DFT results

| formula | case | method | remark | result |
|---|---|---|---|---|
| amorphous oxide of In and Ga in the atomic ratio 2:1 | O atom (bonded to 1 In and 3 Ga; 3.63 Å from the defect) at interstitial H (charge +1; as a hydroxyl; nearest metals In at 2.3 Å, In at 2.6 Å, In at 2.7 Å, In at 2.7 Å and Ga at 3.0 Å) | LAK on r²SCAN geometries | such values missed their lab check; a learned potential made the glass | nuclear quadrupole coupling constant C_Q of ¹⁷O 2.44 MHz |
| amorphous oxide of Ga and Zn in the atomic ratio 1:1 | O atom (bonded to 1 Ga and 2 Zn; to 1 Ga and 3 Zn without the defect; 2.81 Å from the defect) at an O vacancy (charge 0; the missing O was bonded to 2 Ga and 1 Zn; nearest metals Zn at 1.4 Å, Ga at 1.7 Å, Ga at 3.0 Å, Ga at 3.1 Å and Ga at 3.4 Å) | LAK on r²SCAN geometries | such values missed their lab check; a learned potential made the glass | nuclear quadrupole coupling constant C_Q of ¹⁷O -2.84 MHz |
| amorphous In-Zn oxide (In:Zn = 1:1) | O atom (bonded to 1 In and 3 Zn at 1.99 to 2.26 Å), defect-free, quenched sample 6 | r²SCAN with semicore states | such values missed their lab check; a learned potential made the glass | nuclear quadrupole coupling constant C_Q of ¹⁷O 4.08 MHz |
| amorphous 1:3:6 indium-gallium-zinc oxide | O atom (bonded to 1 In, 1 Ga and 2 Zn; 3.74 Å from the defect) at interstitial H (charge -1; as a hydroxyl; nearest metals Zn at 2.6 Å, Zn at 2.7 Å, Zn at 2.9 Å, Ga at 3.0 Å and In at 3.2 Å) | HSE06 on r²SCAN geometries | such values missed their lab check; a learned potential made the glass; it may ionize in a larger cell; metals trap two of the electrons, and in HSE06 such forms are almost never as stable as charge +1 | nuclear quadrupole coupling constant C_Q of ¹⁷O 2.55 MHz |
| amorphous oxide of In and Zn in the atomic ratio 1:3 | O atom (bonded to 1 In and 3 Zn; 3.24 Å from the defect) at an O vacancy with one H 3.0 Å away (charge -1; as H on metal; the missing O was bonded to 1 In and 3 Zn; the metals nearest to the vacant site are Zn at 1.4 Å, Zn at 1.5 Å, In at 2.1 Å, Zn at 2.5 Å and Zn at 3.2 Å) | r²SCAN | such values missed their lab check; a learned potential made the glass; it may ionize in a larger cell; metals trap two of the electrons, and in HSE06 such forms are almost never as stable as charge +1 | nuclear quadrupole coupling constant C_Q of ¹⁷O 3.59 MHz; quadrupolar asymmetry 0.62 |
| amorphous In-Ga-Zn oxide (In:Ga:Zn = 4:1:1) | O atom (bonded to 3 In and 1 Zn; 3.42 Å from the defect) at an O vacancy (charge 0; the missing O was bonded to 4 In; nearest metals In at 1.8 Å, In at 2.1 Å, In at 2.2 Å, In at 2.8 Å and In at 3.5 Å) | r²SCAN | such values missed their lab check; a learned potential made the glass; includes a lasting rearrangement of the glass | nuclear quadrupole coupling constant C_Q of ¹⁷O 1.83 MHz; quadrupolar asymmetry 0.41 |
| amorphous oxide of In and Zn in the atomic ratio 2:1 | O atom (bonded to 3 In and 1 Zn; 2.38 Å from the defect) at an O vacancy holding one H (charge -1; as H on metal; the missing O was bonded to 4 In; nearest metals In at 2.0 Å, In at 2.2 Å, In at 2.3 Å, In at 2.6 Å and Zn at 3.5 Å) | r²SCAN | such values missed their lab check; a learned potential made the glass; it may ionize in a larger cell; metals trap two of the electrons, and in HSE06 such forms are almost never as stable as charge +1 | nuclear quadrupole coupling constant C_Q of ¹⁷O 4.87 MHz; quadrupolar asymmetry 0.45 |
| amorphous oxide of In and Ga in the atomic ratio 3:1 | O atom (bonded to 3 In at 2.04 to 2.19 Å), pristine, quenched model 7 | r²SCAN with semicore states | such values missed their lab check; a learned potential made the glass | nuclear quadrupole coupling constant C_Q of ¹⁷O 4.81 MHz |